5-layer stack of WS2 in AbA BcB CbC AcA CbC stacking, sites lettered from the bottom, anions in capitals by HSE06 on r2SCAN+rVV10 geometries (remark: not checked against measurements) => conduction band edge at K with respect to the vacuum level above the slab -3.852 eV, CBM weight on layer 1 from the bottom 0.00 %, CBM weight on layer 2 from the bottom 0.00 %, CBM weight on layer 3 from the bottom 0.00 %, CBM weight on layer 4 from the bottom 100 %, CBM weight on layer 5 from the bottom 0.00 %
few-layer WSe2 (5 layers, AbA BcB AbA CaC AbA stacking order), sites lettered from the bottom, anions in capitals by rev-vdW-DF2 with spin-orbit coupling (remark: not checked against measurements) => energy of the conduction band bottom at 0.56 of the Γ-to-K line with the top-side vacuum level set to zero -4.130 eV, CBM weight on layer 1 from the bottom 4 %, CBM weight on layer 2 from the bottom 12 %, CBM weight on layer 3 from the bottom 29 %, CBM weight on layer 4 from the bottom 41 %, CBM weight on layer 5 from the bottom 14 %
a 5-layer stack of BN in Ab Bc Cb Ba Ab stacking, sites lettered from the bottom, anions in capitals by HSE06 on r2SCAN+rVV10 geometries (remark: not checked against measurements) => CB edge position (M point) vs. top vacuum level -0.991 eV, CBM weight on layer 1 from the bottom 3 %, CBM weight on layer 2 from the bottom 12 %, CBM weight on layer 3 from the bottom 28 %, CBM weight on layer 4 from the bottom 36 %, CBM weight on layer 5 from the bottom 21 %
a 5-layer stack of H-MoTe2 in AbA BcB AbA BcB AbA stacking, sites lettered from the bottom, anions in capitals by rev-vdW-DF2 with spin-orbit coupling (remark: not checked against measurements) => energy of the conduction band bottom at 0.63 of the Γ-to-K line with the top-side vacuum level set to zero -4.115 eV, CBM weight on layer 1 from the bottom 10 %, CBM weight on layer 2 from the bottom 22 %, CBM weight on layer 3 from the bottom 37 %, CBM weight on layer 4 from the bottom 22 %, CBM weight on layer 5 from the bottom 10 %
5-layer stack of MoS2 in AbA BaB CbC BcB CbC stacking, sites lettered from the bottom, anions in capitals by rev-vdW-DF2 with spin-orbit coupling (remark: not checked against measurements) => energy of the conduction band bottom at 0.53 of the Γ-to-K line with the top-side vacuum level set to zero -4.595 eV, CBM weight on layer 1 from the bottom 4 %, CBM weight on layer 2 from the bottom 15 %, CBM weight on layer 3 from the bottom 37 %, CBM weight on layer 4 from the bottom 30 %, CBM weight on layer 5 from the bottom 14 %